{"compound": "In₄LuS₈Sc", "space_group": "C2/m", "system": "-3% biaxial strain in the (010) plane, other dimensions held", "method": "PET-OMAD-S (machine-learned potential)", "energy relative to the unstrained cell [meV/atom]": 18.27, "mean in-plane stress, positive in tension [GPa]": -4.401}
{"compound": "Al₂InNP₂", "space_group": "I4̄m2", "system": "-1.5% uniaxial strain along [001]", "method": "r2SCAN", "energy relative to the unstrained cell [meV/atom]": 0.945, "uniaxial stress, positive in tension [GPa]": -1.066}
{"compound": "zinc-blende aluminum monophosphide", "system": "+2.4% uniaxial strain along [111]", "method": "PET-OMat-S+D3(BJ) (machine-learned potential)", "energy relative to the unstrained cell [meV/atom]": 5.183, "uniaxial stress, positive in tension [GPa]": 3.514}
{"compound": "ordered In₀.₆Al₀.₄P₀.₆As₀.₄", "space_group": "Imm2", "system": "-2% biaxial strain in the (001) plane", "method": "WC", "energy relative to the unstrained cell [meV/atom]": 6.043, "mean in-plane stress, positive in tension [GPa]": -1.998}
{"compound": "Ca₂Cl₅Rb", "space_group": "Immm", "system": "+1.2% shear strain between [010] and [100]", "method": "mBEEF", "energy relative to the unstrained cell [meV/atom]": 0.035, "shear stress [GPa]": 0.056}
{"compound": "AgCu₄Ti", "space_group": "F4̄3m", "system": "+4.5% shear strain between [001] and [110]", "method": "EAM (force field)", "energy relative to the unstrained cell [meV/atom]": 5.130, "shear stress [GPa]": 2.627}
{"compound": "tetragonal YNbO4", "space_group": "I41/a", "system": "-1.5% uniaxial strain along [001]", "method": "r2SCAN+D3(BJ)", "energy relative to the unstrained cell [meV/atom]": 1.768, "uniaxial stress, positive in tension [GPa]": -3.124}
{"compound": "Cs₂Pb₂Se₄Sr", "space_group": "C2/m", "system": "-0.5% biaxial strain in the (001) plane", "method": "PBEsol", "energy relative to the unstrained cell [meV/atom]": 0.238, "mean in-plane stress, positive in tension [GPa]": -0.218}
{"compound": "cuprite (red copper oxide)", "system": "+2.25% uniaxial strain along [111]", "method": "r2SCAN", "energy relative to the unstrained cell [meV/atom]": 0.357, "uniaxial stress, positive in tension [GPa]": 0.395}
{"compound": "VPd7", "space_group": "I4/mmm", "system": "+1% uniaxial strain along [110]", "method": "PET-OMAD-S (machine-learned potential)", "energy relative to the unstrained cell [meV/atom]": 0.896, "uniaxial stress, positive in tension [GPa]": 1.904}
{"compound": "ordered Cd₀.₅Zn₀.₅S", "space_group": "P4̄m2", "system": "+1.6% uniaxial strain along [001], other dimensions held", "method": "PBEsol", "energy relative to the unstrained cell [meV/atom]": 1.253, "uniaxial stress, positive in tension [GPa]": 1.453}
{"compound": "ScIn2N3", "space_group": "P3m1", "system": "+2% biaxial strain in the (0001) plane", "method": "r2SCAN", "energy relative to the unstrained cell [meV/atom]": 10.00, "mean in-plane stress, positive in tension [GPa]": 5.340}
{"compound": "GaNbPt", "space_group": "F4̄3m", "system": "+2% uniaxial strain along [001]", "method": "r2SCAN", "energy relative to the unstrained cell [meV/atom]": 2.983, "uniaxial stress, positive in tension [GPa]": 2.703}
{"compound": "MgO₆Sr₅", "space_group": "C2/m", "system": "+3% biaxial strain in the (100) plane", "method": "PET-MAD-S 1.6+D3(BJ) (machine-learned potential)", "energy relative to the unstrained cell [meV/atom]": 16.38, "mean in-plane stress, positive in tension [GPa]": 5.364}
{"compound": "BaIn2", "space_group": "Imma", "system": "-0.75% biaxial strain in the (001) plane", "method": "MACE-MPA-0 (machine-learned potential)", "energy relative to the unstrained cell [meV/atom]": 0.494, "mean in-plane stress, positive in tension [GPa]": -0.332}
{"compound": "Al₂GaN₂P", "space_group": "Cm", "system": "+2.4% biaxial strain in the (100) plane, other dimensions held", "method": "PBEsol", "energy relative to the unstrained cell [meV/atom]": 15.12, "mean in-plane stress, positive in tension [GPa]": 7.264}